Computed values

When orthorhombic BaRu2Ga5 [Immm, no. 71] (in the unit cell of BaCo2Ga5) is calculated with PBEsol, the density of states within about 0.2 eV of the Fermi energy is 0.564 states/eV per atom.